{"compound": "SrIn2Se4", "space_group": "Fddd", "system": "N on Se's site, site 32h at 0.01 0.0 0.16", "method": "r²SCAN+rVV10 with HSE06 band edges", "unpaired electrons (charge +2)": 1, "unpaired electrons (charge +1)": 0.00, "unpaired electrons (charge 0)": 1, "unpaired electrons (charge -1)": 0.00}
{"compound": "orthorhombic LiTaO₃ (lithium metatantalate)", "space_group": "Pnma", "system": "Ti substituting for Ta (Ti_Ta)", "method": "r²SCAN with HSE06 band edges", "unpaired electrons (charge +1)": 0.00, "unpaired electrons (charge 0)": 1, "unpaired electrons (charge -1)": 0.00}